Calculated properties

Within r²SCAN+rVV10 shifted to the HSE06 gap, H2TeCl6 (C2/c) is found to have a direct optical absorption onset E_onset at 1 μm⁻¹ of 3.80 eV, a calculated E_onset − E_g of 0.00 eV, a direct optical absorption onset E_onset at 10 μm⁻¹ of 3.94 eV, a direct optical absorption coefficient α at λ = 589 nm of 0.00 per μm and a maximum theoretical PV efficiency for a 0.5-micrometer-thick absorber (direct absorption only) of 0.3 %.

Within r²SCAN+rVV10 shifted to the HSE06 gap, trigonal KZnPuCl6 (P-31c, No. 163) is found to have a direct optical absorption onset E_onset at 1 μm⁻¹ of 5.45 eV, a calculated E_onset − E_g of 1.85 eV, a direct optical absorption onset E_onset at 10 μm⁻¹ of 6.18 eV, a direct optical absorption coefficient α at λ = 589 nm of 0.00 per μm and a maximum theoretical PV efficiency for a 0.5-micrometer-thick absorber (direct absorption only) of 0.1 %.

monoclinic K2SeS2O6 (P2_1/c, No. 14) was studied in r²SCAN shifted to the HSE06 gap, where its direct optical absorption onset E_onset at 1 μm⁻¹ equals 4.44 eV, its calculated E_onset − E_g equals 0.03 eV, its direct optical absorption onset E_onset at 10 μm⁻¹ equals 5.79 eV, its direct optical absorption coefficient α at λ = 589 nm equals 0.00 per μm and its maximum theoretical PV efficiency for a 0.5-micrometer-thick absorber (direct absorption only) equals 0.0 %.

Within r²SCAN shifted to the HSE06 gap, monoclinic K2BaCeO4 (P2/m, No. 10) is found to have a direct optical absorption onset E_onset at 1 μm⁻¹ of 4.28 eV, a calculated E_onset − E_g of 0.33 eV, a direct optical absorption onset E_onset at 10 μm⁻¹ of 4.63 eV, a direct optical absorption coefficient α at λ = 589 nm of 0.00 per μm and a maximum theoretical PV efficiency for a 0.5-micrometer-thick absorber (direct absorption only) of 0.0 %.

TlCaO2Br (P21/m) was studied in r²SCAN shifted to the HSE06 gap, where its direct optical absorption onset E_onset at 1 μm⁻¹ equals 3.35 eV, its calculated E_onset − E_g equals 0.54 eV, its direct optical absorption onset E_onset at 10 μm⁻¹ equals 3.81 eV, its direct optical absorption coefficient α at λ = 589 nm equals 0.00 per μm and its maximum theoretical PV efficiency for a 0.5-micrometer-thick absorber (direct absorption only) equals 1.6 %.

Within r²SCAN shifted to the HSE06 gap + SOC, CaScNpO6 (P-31c) is found to have a direct optical absorption onset E_onset at 1 μm⁻¹ of 2.86 eV, a calculated E_onset − E_g of 0.04 eV, a direct optical absorption onset E_onset at 10 μm⁻¹ of 4.02 eV, a direct optical absorption coefficient α at λ = 589 nm of 0.00 per μm and a maximum theoretical PV efficiency for a 0.5-micrometer-thick absorber (direct absorption only) of 6.1 %.

Within r²SCAN shifted to the HSE06 gap, Ca3(BH4)3(BO3) (Cmc21) is found to have a direct optical absorption onset E_onset at 1 μm⁻¹ of 7.25 eV, a calculated E_onset − E_g of 0.86 eV, a direct optical absorption onset E_onset at 10 μm⁻¹ of 7.86 eV, a direct optical absorption coefficient α at λ = 589 nm of 0.00 per μm and a maximum theoretical PV efficiency for a 0.5-micrometer-thick absorber (direct absorption only) of 0.0 %.

Within r²SCAN+U shifted to the HSE06 gap, monoclinic VPO4·H2O (C2/c, No. 15) is found to have a direct optical absorption onset E_onset at 1 μm⁻¹ of 3.49 eV, a calculated E_onset − E_g of 0.14 eV, a direct optical absorption onset E_onset at 10 μm⁻¹ of 5.02 eV, a direct optical absorption coefficient α at λ = 589 nm of 0.00 per μm and a maximum theoretical PV efficiency for a 0.5-micrometer-thick absorber (direct absorption only) of 1.3 %.

Within r²SCAN+rVV10 shifted to the HSE06 gap, monoclinic C9H11NO5S (P2_1, No. 4) is found to have a direct optical absorption onset E_onset at 1 μm⁻¹ of 5.44 eV, a calculated E_onset − E_g of 0.02 eV, a direct optical absorption onset E_onset at 10 μm⁻¹ of 5.47 eV, a direct optical absorption coefficient α at λ = 589 nm of 0.00 per μm and a maximum theoretical PV efficiency for a 0.5-micrometer-thick absorber (direct absorption only) of 0.0 %.

Bi(HSeO3)(SeO3) (Cc) was studied in r²SCAN shifted to the HSE06 gap + SOC, where its direct optical absorption onset E_onset at 1 μm⁻¹ equals 4.30 eV, its calculated E_onset − E_g equals 0.18 eV, its direct optical absorption onset E_onset at 10 μm⁻¹ equals 4.56 eV, its direct optical absorption coefficient α at λ = 589 nm equals 0.00 per μm and its maximum theoretical PV efficiency for a 0.5-micrometer-thick absorber (direct absorption only) equals 0.0 %.

rhombohedral GdB6O9(OH)3 (R3c, No. 161) was studied in r²SCAN shifted to the HSE06 gap, where its direct optical absorption onset E_onset at 1 μm⁻¹ equals 7.98 eV, its calculated E_onset − E_g equals 0.03 eV, its direct optical absorption onset E_onset at 10 μm⁻¹ equals 10.18 eV, its direct optical absorption coefficient α at λ = 589 nm equals 0.00 per μm and its maximum theoretical PV efficiency for a 0.5-micrometer-thick absorber (direct absorption only) equals 0.0 %.

Within r²SCAN+U shifted to the HSE06 gap, monoclinic Ag3UCl2F6 (C2/m, No. 12) is found to have a direct optical absorption onset E_onset at 1 μm⁻¹ of 3.07 eV, a calculated E_onset − E_g of 0.10 eV, a direct optical absorption onset E_onset at 10 μm⁻¹ of 5.97 eV, a direct optical absorption coefficient α at λ = 589 nm of 0.00 per μm and a maximum theoretical PV efficiency for a 0.5-micrometer-thick absorber (direct absorption only) of 3.9 %.

Na2LiCdCl5 (Cmc21) was studied in r²SCAN shifted to the HSE06 gap, where its direct optical absorption onset E_onset at 1 μm⁻¹ equals 5.49 eV, its calculated E_onset − E_g equals 0.35 eV, its direct optical absorption onset E_onset at 10 μm⁻¹ equals 5.91 eV, its direct optical absorption coefficient α at λ = 589 nm equals 0.00 per μm and its maximum theoretical PV efficiency for a 0.5-micrometer-thick absorber (direct absorption only) equals 0.0 %.

Within r²SCAN+rVV10 shifted to the HSE06 gap, monoclinic RbSr3Br7 (C2/m, No. 12) is found to have a direct optical absorption onset E_onset at 1 μm⁻¹ of 5.45 eV, a calculated E_onset − E_g of 0.32 eV, a direct optical absorption onset E_onset at 10 μm⁻¹ of 6.26 eV, a direct optical absorption coefficient α at λ = 589 nm of 0.00 per μm and a maximum theoretical PV efficiency for a 0.5-micrometer-thick absorber (direct absorption only) of 0.0 %.

Within r²SCAN shifted to the HSE06 gap, monoclinic RbGaBP2O8(OH) (P2_1/c, No. 14) is found to have a direct optical absorption onset E_onset at 1 μm⁻¹ of 7.72 eV, a calculated E_onset − E_g of 0.81 eV, a direct optical absorption onset E_onset at 10 μm⁻¹ of 8.57 eV, a direct optical absorption coefficient α at λ = 589 nm of 0.00 per μm and a maximum theoretical PV efficiency for a 0.5-micrometer-thick absorber (direct absorption only) of 0.0 %.

H2SO5 (Pbca) was studied in r²SCAN+rVV10 shifted to the HSE06 gap, where its direct optical absorption onset E_onset at 1 μm⁻¹ equals 7.43 eV, its calculated E_onset − E_g equals 0.16 eV, its direct optical absorption onset E_onset at 10 μm⁻¹ equals 8.20 eV, its direct optical absorption coefficient α at λ = 589 nm equals 0.00 per μm and its maximum theoretical PV efficiency for a 0.5-micrometer-thick absorber (direct absorption only) equals 0.0 %.

triclinic AgPbF6 (P-1, No. 2) was studied in r²SCAN shifted to the HSE06 gap, where its direct optical absorption onset E_onset at 1 μm⁻¹ equals 2.82 eV, its calculated E_onset − E_g equals 0.04 eV, its direct optical absorption onset E_onset at 10 μm⁻¹ equals 2.95 eV, its direct optical absorption coefficient α at λ = 589 nm equals 0.00 per μm and its maximum theoretical PV efficiency for a 0.5-micrometer-thick absorber (direct absorption only) equals 5.6 %.

triclinic C32H24N2O2 (P-1, No. 2) was studied in r²SCAN+rVV10 shifted to the HSE06 gap, where its direct optical absorption onset E_onset at 1 μm⁻¹ equals 3.24 eV, its calculated E_onset − E_g equals 0.02 eV, its direct optical absorption onset E_onset at 10 μm⁻¹ equals 3.26 eV, its direct optical absorption coefficient α at λ = 589 nm equals 0.00 per μm and its maximum theoretical PV efficiency for a 0.5-micrometer-thick absorber (direct absorption only) equals 2.6 %.

Within r²SCAN shifted to the HSE06 gap, rhombohedral Ba7Ge(BO3)6 (R-3, No. 148) is found to have a direct optical absorption onset E_onset at 1 μm⁻¹ of 6.37 eV, a calculated E_onset − E_g of 0.59 eV, a direct optical absorption onset E_onset at 10 μm⁻¹ of 7.10 eV, a direct optical absorption coefficient α at λ = 589 nm of 0.00 per μm and a maximum theoretical PV efficiency for a 0.5-micrometer-thick absorber (direct absorption only) of 0.0 %.

Within r²SCAN shifted to the HSE06 gap, tetragonal SrCrO4 (I4_1/amd, No. 141) is found to have a direct optical absorption onset E_onset at 1 μm⁻¹ of 4.05 eV, a calculated E_onset − E_g of 0.18 eV, a direct optical absorption onset E_onset at 10 μm⁻¹ of 4.36 eV, a direct optical absorption coefficient α at λ = 589 nm of 0.00 per μm and a maximum theoretical PV efficiency for a 0.5-micrometer-thick absorber (direct absorption only) of 0.0 %.

Within r²SCAN+rVV10 shifted to the HSE06 gap, Cs2B12Br12 (R-3) is found to have a direct optical absorption onset E_onset at 1 μm⁻¹ of 4.43 eV, a calculated E_onset − E_g of 0.55 eV, a direct optical absorption onset E_onset at 10 μm⁻¹ of 6.36 eV, a direct optical absorption coefficient α at λ = 589 nm of 0.00 per μm and a maximum theoretical PV efficiency for a 0.5-micrometer-thick absorber (direct absorption only) of 0.0 %.

Within r²SCAN shifted to the HSE06 gap, KPrP4O12 (P21) (remark: 4f levels left out) is found to have a direct optical absorption onset E_onset at 1 μm⁻¹ of 7.85 eV, a calculated E_onset − E_g of 0.46 eV, a direct optical absorption onset E_onset at 10 μm⁻¹ of 8.59 eV, a direct optical absorption coefficient α at λ = 589 nm of 0.00 per μm and a maximum theoretical PV efficiency for a 0.5-micrometer-thick absorber (direct absorption only) of 0.0 %.

monoclinic Ni6OF11 (Cm, No. 8) was studied in r²SCAN+U shifted to the HSE06 gap, where its direct optical absorption onset E_onset at 1 μm⁻¹ equals 3.45 eV, its calculated E_onset − E_g equals 0.53 eV, its direct optical absorption onset E_onset at 10 μm⁻¹ equals 3.58 eV, its direct optical absorption coefficient α at λ = 589 nm equals 0.00 per μm and its maximum theoretical PV efficiency for a 0.5-micrometer-thick absorber (direct absorption only) equals 1.3 %.

Within r²SCAN+rVV10 shifted to the HSE06 gap, triclinic C10H18O10Sr (P-1, No. 2) is found to have a direct optical absorption onset E_onset at 1 μm⁻¹ of 6.83 eV, a calculated E_onset − E_g of 0.37 eV, a direct optical absorption onset E_onset at 10 μm⁻¹ of 7.57 eV, a direct optical absorption coefficient α at λ = 589 nm of 0.00 per μm and a maximum theoretical PV efficiency for a 0.5-micrometer-thick absorber (direct absorption only) of 0.0 %.

orthorhombic Ga(SH)S (Pna2_1, No. 33) was studied in r²SCAN shifted to the HSE06 gap, where its direct optical absorption onset E_onset at 1 μm⁻¹ equals 3.91 eV, its calculated E_onset − E_g equals 0.12 eV, its direct optical absorption onset E_onset at 10 μm⁻¹ equals 4.45 eV, its direct optical absorption coefficient α at λ = 589 nm equals 0.00 per μm and its maximum theoretical PV efficiency for a 0.5-micrometer-thick absorber (direct absorption only) equals 0.1 %.

triclinic C11H7ClN4O (P-1, No. 2) was studied in r²SCAN+rVV10 shifted to the HSE06 gap, where its direct optical absorption onset E_onset at 1 μm⁻¹ equals 3.34 eV, its calculated E_onset − E_g equals 0.04 eV, its direct optical absorption onset E_onset at 10 μm⁻¹ equals 3.38 eV, its direct optical absorption coefficient α at λ = 589 nm equals 0.00 per μm and its maximum theoretical PV efficiency for a 0.5-micrometer-thick absorber (direct absorption only) equals 2.0 %.

monoclinic C2H8N4O3 (P2_1/c, No. 14) was studied in r²SCAN+rVV10 shifted to the HSE06 gap, where its direct optical absorption onset E_onset at 1 μm⁻¹ equals 7.03 eV, its calculated E_onset − E_g equals 0.10 eV, its direct optical absorption onset E_onset at 10 μm⁻¹ equals 7.16 eV, its direct optical absorption coefficient α at λ = 589 nm equals 0.00 per μm and its maximum theoretical PV efficiency for a 0.5-micrometer-thick absorber (direct absorption only) equals 0.0 %.

monoclinic C15H10N2O2S (Cc, No. 9) was studied in r²SCAN+rVV10 shifted to the HSE06 gap, where its direct optical absorption onset E_onset at 1 μm⁻¹ equals 4.26 eV, its calculated E_onset − E_g equals 0.47 eV, its direct optical absorption onset E_onset at 10 μm⁻¹ equals 4.73 eV, its direct optical absorption coefficient α at λ = 589 nm equals 0.00 per μm and its maximum theoretical PV efficiency for a 0.5-micrometer-thick absorber (direct absorption only) equals 0.1 %.

Ba6Lu2W3O18 (R-3m) was studied in r²SCAN shifted to the HSE06 gap, where its direct optical absorption onset E_onset at 1 μm⁻¹ equals 4.19 eV, its calculated E_onset − E_g equals 0.08 eV, its direct optical absorption onset E_onset at 10 μm⁻¹ equals 4.65 eV, its direct optical absorption coefficient α at λ = 589 nm equals 0.00 per μm and its maximum theoretical PV efficiency for a 0.5-micrometer-thick absorber (direct absorption only) equals 0.0 %.

triclinic Eu3AuO6 (P-1, No. 2) was studied in r²SCAN shifted to the HSE06 gap, where its direct optical absorption onset E_onset at 1 μm⁻¹ equals 3.08 eV, its calculated E_onset − E_g equals 0.06 eV, its direct optical absorption onset E_onset at 10 μm⁻¹ equals 3.08 eV, its direct optical absorption coefficient α at λ = 589 nm equals 0.00 per μm and its maximum theoretical PV efficiency for a 0.5-micrometer-thick absorber (direct absorption only) equals 3.7 %.

Within r²SCAN shifted to the HSE06 gap, ZnBeS2 (I-42d) is found to have a direct optical absorption onset E_onset at 1 μm⁻¹ of 4.78 eV, a calculated E_onset − E_g of 0.64 eV, a direct optical absorption onset E_onset at 10 μm⁻¹ of 5.29 eV, a direct optical absorption coefficient α at λ = 589 nm of 0.00 per μm and a maximum theoretical PV efficiency for a 0.5-micrometer-thick absorber (direct absorption only) of 0.0 %.

Within r²SCAN shifted to the HSE06 gap, monoclinic Rb2MgPd2O6 (C2/m, No. 12) is found to have a direct optical absorption onset E_onset at 1 μm⁻¹ of 3.36 eV, a calculated E_onset − E_g of 0.20 eV, a direct optical absorption onset E_onset at 10 μm⁻¹ of 3.45 eV, a direct optical absorption coefficient α at λ = 589 nm of 0.00 per μm and a maximum theoretical PV efficiency for a 0.5-micrometer-thick absorber (direct absorption only) of 1.8 %.